{"formula": "silicon", "case": "Sn_Si-C_i complex, charge +1, spin 1/2, about Cs symmetry, nucleus: Sn with 4 Si at 2.55 to 2.70 Å, part of the defect, 3.88 Å from the atom with the most spin", "xc": "hybrid DFT (HSE06)", "remark": "sensitive to the k-mesh", "spin density integrated over the atom's Voronoi cell [electrons]": 0.000, "p-orbital spin population in the atom's PAW sphere [electrons]": -0.001}
{"formula": "monoclinic hafnium oxide", "case": "W_Hf, charge -1, spin 3/2, about C1 symmetry, nucleus: Hf with 7 O at 2.02 to 2.26 Å, 3.35 Å from the atom with the most spin", "xc": "PBEsol on HSE06 geometries", "spin density integrated over the atom's Voronoi cell [electrons]": 0.025}
{"formula": "4H-silicon carbide", "case": "Cu_Si, 4H polytype, charge 0, spin 3/2, on the hexagonal site of Si, about C3v symmetry, nucleus: C with 3 Si at 1.86 Å and 1 Cu at 2.02 Å, 2.02 Å from the atom with the most spin", "xc": "r²SCAN on HSE06 geometries", "spin density integrated over the atom's Voronoi cell [electrons]": 0.370}
{"formula": "β-silicon nitride", "case": "N_Si, charge 0, spin 1/2, about C1 symmetry, nucleus: Si with 4 N at 1.71 to 1.85 Å, 2.99 Å from the atom with the most spin", "xc": "DD-PBE0 on HSE06 geometries", "spin density integrated over the atom's Voronoi cell [electrons]": 0.010}
{"formula": "rutile titanium dioxide", "sg": "P42/mnm, No. 136", "case": "H_i, charge 0, spin 1/2, about C1 symmetry, nucleus: Ti with 6 O at 1.97 to 2.12 Å, with the most spin", "xc": "hybrid DFT (HSE06)", "spin density integrated over the atom's Voronoi cell [electrons]": 0.743, "Ns↑ − Ns↓ in the atom's PAW sphere [electrons]": 0.006, "p-orbital spin population in the atom's PAW sphere [electrons]": 0.006, "d-orbital spin population in the atom's PAW sphere [electrons]": 0.723}
{"formula": "alpha-quartz silica", "case": "B_Si-Ga_Si complex, charge -1, spin 1/2, about C1 symmetry, nucleus: Si with 4 O at 1.60 to 1.62 Å, 3.56 Å from the atom with the most spin", "xc": "hybrid DFT (HSE06)", "spin density integrated over the atom's Voronoi cell [electrons]": 0.001, "d-orbital spin population in the atom's PAW sphere [electrons]": 0.001}